We ran DFT-r2SCAN on Rb34Sr7S24 in P1 and found that its atomic volume is 37.2 Å³/atom. We ran DFT-r2SCAN on Ti2TcSn in P4/mmm and found that its atomic volume is 16.7 Å³/atom.